Calculations on W dissolved in cubic Ag in Fm-3m with r2SCAN (remark: this method missed its lab check on differences between solutes) yield an activation energy for vacancy-mediated diffusion at equilibrium, referenced to the most stable site of 1.91 eV.
With RPBE on r²SCAN geometries, we obtain for Li dissolved in cubic W in Pm-3n (remark: the same calculation in r2SCAN missed its lab check on differences between solutes) an activation energy for vacancy-mediated diffusion at equilibrium, referenced to the most stable site of 5.76 eV.